Task: estimate the BLYP result for BaNa2La (P4/mmm).
Answer: atomic volume 43 Å3/atom

Q: What does HISS give for PbRaSe2 (R-3m)?
A: The calculated E_gap is 2.3 eV.